orthorhombic RbP<sub>4</sub>N<sub>7</sub> (Pnma, #62) by r2SCAN with independent particles and HSE06's gap, where absorption reaches 1 per μm (remark: by direct transitions alone, 0.26 eV above the indirect gap) => photon energy at which the absorption coefficient reaches 1 μm⁻¹ 5.58 eV
trigonal ScAl<sub>2</sub>Se<sub>3</sub>Br<sub>2</sub> (P-3m1, #164) by r2SCAN+D4 => atomic volume 26.8 A^3/atom
trigonal LiCaAlN<sub>2</sub> (P3m1, #156) by r2SCAN => formation energy -1.12 eV/atom
orthorhombic NbW (Imma, #74) by phonons alone in PBEsol, at 300 K => 300 K mean free path of conduction electrons 15.9 nm
Cs2PtP2 (Cmcm) by r2SCAN+rVV10 => formation energy -0.68 eV/atom
monoclinic LuSbO<sub>4</sub> (P2/c, #13) by r2SCAN => mass density 8.03 g/cc, decomposition energy ΔE<sub>d</sub> (compound minus competing phases) 18 meV atom⁻¹, energy of cohesion 5.62 eV/atom
tetragonal ThSiTe (P4/nmm, #129) by PET-MAD, harmonic (on a structure that the potential relaxed and DFT didn't) => lowest zone-center optical phonon frequency (MLIP, imaginary shown as negative) -152 1/cm, highest Γ-point phonon frequency without LO-TO splitting (machine-learning potential) 279 1/cm, lowest phonon frequency at cell-doubling wavevectors from a machine-learning potential (negative if imaginary) -153 1/cm, largest imaginary phonon frequency from a machine-learning potential (given as negative, 0 if none) -153 1/cm, maximum phonon frequency (machine-learning potential) 292 1/cm
γ′-Fe<sub>4</sub>N (Pm-3m, #221) by r2SCAN => largest atomic magnetic moment 3.12 Bohr magnetons, saturation magnetisation μ_0M_s 2.33 T, unsigned degree of spin polarisation at E<sub>F</sub> 60 %, min(E<sub>non</sub>-FM) − E<sub>FM</sub> 272 meV per magnetic atom [observed: ordered moment = 2.01 μB (γ', for Fe, Fe(II) face-centre site, neutron or hyperfine field), saturation magnetisation = 1.8 T (γ', 298 K)]
KGaHF3 (P4bm) by r2SCAN+rVV10 => net spin moment 0.00 μB/atom
Ca3Ni2Ge3 (Cmcm) by r2SCAN => formation energy -0.59 eV/atom
β-LiAlH<sub>4</sub>, compare: structure by LDA against the same structure => ΔE (LDA) relative to the lower-lying structure reported for this attempt 29 meV atom⁻¹
orthorhombic NaLi<sub>2</sub>Zn<sub>3</sub>P<sub>3</sub> (Imm2, #44) by r2SCAN+rVV10 => atomic volume 16.4 A^3/atom
Mg2SnSe4 (Pnma) by r2SCAN => atomic volume 25.4 A^3/atom
CaMg2GaN3 (Cm) by r2SCAN => net spin moment 0.00 μB/atom
orthorhombic NaBe<sub>2</sub>(BO<sub>3</sub>)F<sub>2</sub> (Ccc2, #37) by r2SCAN+rVV10 => mass density 1.80 g/cc, energy of cohesion 5.74 eV/atom
L-SbOF (Pnma, #62) by r2SCAN+rVV10 => formation energy -1.95 eV/atom
AgCd (Pm-3m) by r2SCAN => formation energy -0.07 eV/atom [observed: formation enthalpy = -0.0565 eV/atom (298 K)]
orthorhombic La<sub>2</sub>AlSi<sub>2</sub> (Immm, #71) by PBEsol => atomic volume 22.7 A^3/atom
tetragonal CsHg<sub>2</sub>AsI<sub>2</sub> (P-4m2, #115) by r2SCAN+rVV10 => net spin moment 0.00 μB/atom
Zr4P4S (I4/m) by r2SCAN => mass density 4.80 g/cc, decomposition energy ΔE<sub>d</sub> (compound minus competing phases) 61 meV atom⁻¹, energy of cohesion 5.83 eV/atom, D(E<sub>F</sub>) 0.29 per eV per atom
rhombohedral LuInS<sub>2</sub> (R-3m, #166) by r2SCAN => electron band mass 0.84 m₀
trigonal PbAu₃AcRa (P3m1) by r2SCAN => formation energy -0.78 eV/atom
monoclinic Ga<sub>2</sub>OSe<sub>2</sub> (Cm, #8) by r2SCAN+rVV10 => formation energy -1.06 eV/atom
orthorhombic KBa<sub>3</sub>Bi<sub>4</sub>O<sub>12</sub> (Pmm2, #25) by r2SCAN, for the best-conducting or the mean polarisation => energy of the first plasmon for the polarisation of highest conductivity or averaged over polarisations 1.74 eV